Nb$_{4}$Pd$_{8}$TlInGa$_{2}$ (Fmmm) was studied in GGA-PBEsol, where its transverse sound velocity v$_{t}$ of the polycrystalline aggregate equals 2.251 km s⁻¹ and its Debye temperature from elastic constants equals 300.0 K.
Within GGA-PBEsol, a P$_{Te}$ center in PtSeTe (P2$_{1}$/m) (12.5% P substitution) is found to have a DOS within ~0.4 eV of E$_{F}$ of 0.318 states/eV per atom.